{"formula": "AsSbBrCl2I3", "case": "2D sheet", "xc": "DFT (PBE)", "mixing energy relative to isostructural AsSbCl3I3 and AsSbBr3I3 sheets [meV atom⁻¹]": 1.113}